crystal, symmetry, case, method, volume per atom [Å³/atom]
Pb5Se4Te, R-3m, at 4 GPa, DFT-PBEsol, 27.4